| compound | system | method | remark | result |
|---|---|---|---|---|
| monoclinic (P21/c) ZrO2 with Si on 6.25% of the cation sites | clamped to the polar phase's (111) plane at -2% biaxial strain, in its own lowest orientation, one quasi-random Zr30Si2O64 cell | r²SCAN+rVV10 | the monoclinic phase is strongly distorted | effective coordination number (ECN) of Si 4.0; average bond distance of Si to its bonded neighbors 1.666 angstrom; effective coordination number (ECN) of Zr 6.2; average bond distance of Zr to its bonded neighbors 2.120 angstrom; effective coordination number (ECN) of O 2.9; average bond distance of O to its bonded neighbors 2.068 angstrom |
| non-polar orthorhombic (Pbcn) HfO2 with Si on 6.25% of the cation sites, with the dopants filling adjacent cation planes in turn, normal to the polar phase's b axis | stress-free, Hf30Si2O64 cell | r²SCAN+rVV10 | - | effective coordination number (ECN) of Si 5.7; average bond distance of Si to its bonded neighbors 1.825 angstrom; effective coordination number (ECN) of Hf 5.8; average bond distance of Hf to its bonded neighbors 2.078 angstrom; effective coordination number (ECN) of O 2.8; average bond distance of O to its bonded neighbors 2.050 angstrom |